Q: What does r2SCAN+U give for Cs1 O6 Pu1 U1 (space group Imma, #74)?
A: The formation enthalpy is -2.98 eV atom⁻¹.

Q: What does r²SCAN give for Au1 Ca1 Si3 Y1 (space group Fmmm, #69)?
A: The formation enthalpy is -0.74 eV atom⁻¹.